DFT results

ordered In₀.₅Al₀.₅Se (Cc), As_Se (site 2 of 2), 1 in 16 by TM (remark: doubtful: it includes the strain energy of another functional's geometry) → energy of substitution 1.43 eV
akimotoite (MgSiO3) (R-3), Ga substituting for Si, 1 in 8 by r2SCAN → energy of substitution 5.21 eV
K2PbHgCl6 (R3), Rb substituting for K (site 2 of 2), 1 in 6 by PET-OMat-S (machine-learned potential) → energy of substitution -0.02 eV
Fe₃O₄ (iron(II,III) oxide) (Amm2), Al_Fe (site 1 of 2), 1 in 18 by r2SCAN → energy of substitution -3.03 eV
ZrRuI6 (P31m), Sc substituting for Zr, 1 in 6 by PET-OMat-S (machine-learned potential) (remark: doubtful: it includes the strain energy of another functional's geometry) → energy of substitution -0.50 eV
BiCuSr (P6̄m2), Sn_Bi, 1 in 8 by PBEsol+SOC → energy of substitution 0.15 eV
Ga3Al3As2Sb4 (Pmm2), Si substituting for As, 1 in 8 by HSE06 (remark: doubtful: it includes the strain energy of another functional's geometry) → energy of substitution 1.82 eV
Ga₃CuHf₃ (C2/m), Zr_Hf (9-fold site), 1 in 18 by HSE06 → energy of substitution -0.26 eV
MoWTaP₃ (R3), Hf_W, 1 in 4 by r2SCAN → energy of substitution -1.67 eV
ordered Cd₀.₁₂₅Zn₀.₈₇₅S (Pm), Al_Zn (site 4 of 7), 1 in 14 by r2SCAN → energy of substitution 1.29 eV
Al₆CuNi₃Pt₂ (Cm), Ga_Pt (next to 8 Al, 1 Cu, 4 Ni and 1 Pt), 1 in 6 by HSE06 (remark: doubtful: it includes the strain energy of another functional's geometry) → energy of substitution 2.81 eV
Sn₂Zn₃CuPt (P6₃/mmc), Mg_Sn, 1 in 12 by r²SCAN+SOC (remark: doubtful: it includes the strain energy of another functional's geometry) → energy of substitution -0.83 eV
Pd₃CoSi₄ (Pm), Bi_Si (site 4 of 4), 1 in 16 by PET-OMat-S (machine-learned potential) → energy of substitution 2.01 eV
LaSbP₂ (Cm), Sr_La, 1 in 9 by HSE06 (remark: doubtful: it includes the strain energy of another functional's geometry) → energy of substitution 1.73 eV
Al₂V₃HfC₂ (P3m1), Ti_V (site 3 of 3), 1 in 12 by SOGGA11 → energy of substitution -0.41 eV
Zr6FeAs2 (P31m), Ge substituting for As, 1 in 6 by LDA (remark: doubtful: it includes the strain energy of another functional's geometry) → energy of substitution 0.91 eV
BiAg₄Sb (F4̄3m), Ge_Bi, 1 in 4 by r2SCAN → energy of substitution 0.38 eV
Ti2In3 (P4/m), Ta substituting for Ti, 1 in 12 by HSE06 → energy of substitution 0.76 eV
Ni₂TiMgSb₂ (I4̄2d), Co_Ni, 1 in 8 by r²SCAN+rVV10 → energy of substitution 0.68 eV
TaLaBa₂O₆ (R3̄), Ir_Ta, 1 in 4 by r2SCAN → energy of substitution 8.51 eV
Co₃Ru₃WTi (P4̄m2), Hf_Ti, 1 in 4 by OFR2 (remark: doubtful: it includes the strain energy of another functional's geometry) → energy of substitution 0.11 eV
CuAu₂ (I4/mmm), Ag_Au, 1 in 18 by PBEsol+D3(BJ)-ATM → energy of substitution 0.04 eV
Sn2Ge2S3Se5 (P3m1), In substituting for Sn (next to 6 Se), 1 in 6 by rev-vdW-DF2 (remark: doubtful: it includes the strain energy of another functional's geometry) → energy of substitution 0.15 eV
MgSnN2 (Pna21), V substituting for Sn, 1 in 8 by SevenNet-l3i5 (machine-learned potential) → energy of substitution -2.16 eV
Cd₃BeS₄ (P4̄3m), Sb_S, 1 in 16 by HSE06 (remark: doubtful: it includes the strain energy of another functional's geometry) → energy of substitution 3.15 eV
CuPN2 (I-42d), As substituting for N, 1 in 20 by MACE-MPA-0 (machine-learned potential) → energy of substitution 3.06 eV
YMg₂Si₂ (P2/m), Sn_Si, 1 in 12 by mBEEF (remark: doubtful: it includes the strain energy of another functional's geometry) → energy of substitution 0.50 eV
LaYCo4 (Pmmm), Rh substituting for Co (site 2 of 2), 1 in 16 by MACE-MPA-0 (machine-learned potential) → energy of substitution -0.71 eV
Ga2SnBi2 (I4/mmm), Ge substituting for Sn, 1 in 5 by LDA (remark: doubtful: it includes the strain energy of another functional's geometry) → energy of substitution 0.30 eV
Al₂InC (P6₃/mmc), Zn_In, 1 in 8 by PBEsol → energy of substitution 0.25 eV
Bi₃In₃Se₈ (R3̄m), Te_Bi, 1 in 6 by PBEsol → energy of substitution 1.33 eV
PbCsCl₂Br (Cmmm), Au_Pb, 1 in 6 by r²SCAN+rVV10 (remark: doubtful) → energy of substitution 3.23 eV